DFT results

Li2Ga (P-62m); DFT-r2SCAN (remark: doubtful); mean distance to the nearest neighbour: 2.668 Å; lattice constant a: 7.826 Å; mean distance from the Li site to its first shell of neighbours: 2.845 Å